harmonic transition-state theory on optB88-vdW//rev-vdW-DF2 predicts that the SiH4* → SiH3* + H* step on CoSi2(111) with Si termination and 3.4 EtCp per nm² preadsorbed (1.49 nm² surface supercell) (remark: the same calculation in rev-vdW-DF2 missed its lab check on clean surfaces' barriers; the layer has a lower arrangement that the search missed; the barrier may be too high, as the path starts above the reactants' lowest state; DFT didn't follow the whole path) has a log10 kf(200 °C) in s⁻¹ of 2.8, a log10 kf(300 °C) in s⁻¹ of 4.2, a log10 kf(400 °C) in s⁻¹ of 5.1 and a log10 of the reactive sticking probability at 300 °C, assuming no blocking by the layer of -7.1. harmonic transition-state theory on RPBE//rev-vdW-DF2 predicts that the reaction Co(iPr-amd)2* → Co(CH3CH(CH3)NC(CH3)NC(CH3)CH3)(iPr-amd)* + H* on Co/Si-terminated CoSi(100) precovered with 10.2 H per nm² (1.56 nm² cell, iPr-amd: N,N'-diisopropylacetamidinate) (remark: close to its periodic image, so may depend on the cell's size; the barrier may be far too high, as the path may not begin at the reactant's lowest pose; may be too fast, as any rise to the separated fragments isn't counted; may be bound too weakly, as this method favours another spin; the reactant is unbound in this method, so this means little) has a log10 kf(200 °C) in s⁻¹ of 5.8, a log10 kf(300 °C) in s⁻¹ of 7.1 and a log10 kf(400 °C) in s⁻¹ of 8.0. harmonic transition-state theory on RPBE//rev-vdW-DF2 predicts that the elementary step Ir(CH2CHCH2)3* → Ir(CH2CHCH2)2(CH2CHCH)* + H* on NH-covered Ir(211) with 7.7 preadsorbed NH per nm² (1.82 nm² surface supercell) (remark: the layer rearranges into a higher form than its reference, and a lower one may exist; may be too fast, as any rise to the separated fragments isn't counted; the reactant is unbound in this method, so this means little) has a log10 kf(200 °C) in s⁻¹ of 9.6, a log10 kf(300 °C) in s⁻¹ of 10.1 and a log10 kf(400 °C) in s⁻¹ of 10.5. harmonic transition-state theory on r2SCAN+rVV10//rev-vdW-DF2 gives the reaction CCHCHCHC* → CHCHCHC* + C* on Mo/Si-terminated tetragonal MoSi2(110) (remark: the same calculation in rev-vdW-DF2 missed its lab check on barriers) a log10 kf(200 °C) in s⁻¹ of 1.1, a log10 kf(300 °C) in s⁻¹ of 3.2, a log10 kf(400 °C) in s⁻¹ of 4.7 and a 300 °C reverse rate constant per site at unit coverages, log10(k/s⁻¹) of 2.2. harmonic transition-state theory on rev-vdW-DF2 predicts that SiClI3(ads) → SiI3(ads) + Cl(ads) on Si-terminated Mo5Si3(110) (remark: this method missed its lab check on barriers) has a log10 kf(200 °C) in s⁻¹ of 7.0, a log10 kf(300 °C) in s⁻¹ of 8.0, a log10 kf(400 °C) in s⁻¹ of 8.8, a 300 °C reverse rate constant per site at unit coverages, log10(k/s⁻¹) of 4.9 and a reactive sticking coefficient at 300 °C (log10) of 0.0. harmonic transition-state theory on r2SCAN+rVV10//rev-vdW-DF2 predicts that the splitting of surface-bound SiH3Cl into surface-bound SiH3 and one chlorine adatom on the Si termination of C54-TiSi2(111) precovered with N(CH3)2 at an areal density of 3.7 nm⁻² (1.36 nm² surface supercell) (remark: the same calculation in rev-vdW-DF2 missed its lab check on clean surfaces' barriers; an adsorbed state may be short-lived; it may split as it lands; the layer rearranges into a higher form than its reference, and a lower one may exist) has a log10 kf(200 °C) in s⁻¹ of 2.8, a log10 kf(300 °C) in s⁻¹ of 4.1 and a log10 kf(400 °C) in s⁻¹ of 5.1. harmonic transition-state theory on RPBE//rev-vdW-DF2 gives the reaction Rh(acac)(cod)* → Rh(acac)* + cod* on Rh(211) precovered with 5.6 Al per nm² (1.78 nm² cell, acac: acetylacetonate, cod: 1,5-cyclooctadiene) (remark: it may split as it lands; may be too fast, as any rise to the separated fragments isn't counted) a log10 kf(200 °C) in s⁻¹ of 5.8, a log10 kf(300 °C) in s⁻¹ of 7.2 and a log10 kf(400 °C) in s⁻¹ of 8.2. harmonic transition-state theory on optB88-vdW//rev-vdW-DF2 predicts that CH3* → CH2* + H* on CH3-precovered Ru(10-15) (7.4 CH3/nm²) (1.35 nm² surface supercell) (remark: the same calculation in rev-vdW-DF2 missed its lab check on clean surfaces' barriers) has a log10 kf(200 °C) in s⁻¹ of 9.2, a log10 kf(300 °C) in s⁻¹ of 9.8, a log10 kf(400 °C) in s⁻¹ of 10.3 and a 300 °C reverse rate constant per site at unit coverages, log10(k/s⁻¹) of 7.8.